Simulation summary

r2SCAN gives BaMgCu (P4/nmm) (-1% biaxial strain in the (001) plane) (remark: doubtful) a strain energy of 0.588 meV/atom.

PBEsol+DMFT predicts that Mn4Rh4Ir3RuSi4 (P-43m) has a max. long-lived d moment (PM state) of 3.769 μB and a largest instantaneous d-shell magnetic moment of 3.894 μB.